[HSE06-D3(BJ) on r²SCAN+rVV10 geometries] monolayer WSe2 on a polar monolayer of CuBiP2Se6, 2×2 on 1×1 cells, the polar layer strained to fit, as the polar layer's dipole switches from away from WSe2 to toward it (remark: not checked against measurements): change in the electrostatic potential step (vacuum above minus below) = 0.579 V
[rev-vdW-DF2] monolayer boron phosphide on a polar monolayer of CuInP2Se6, 2×2 on 1×1 cells, the polar layer strained to fit, as the polar layer's dipole switches from away from boron phosphide to toward it (remark: not checked against measurements): change in the electrostatic potential step (vacuum above minus below) = 0.622 V, change in the valence band offset (boron phosphide's edge minus the polar layer's) = -0.269 eV, change in the conduction band offset (boron phosphide's edge minus the polar layer's) = -0.410 eV, change in the mean electrostatic potential at boron phosphide's atoms relative to the polar layer's = 0.297 V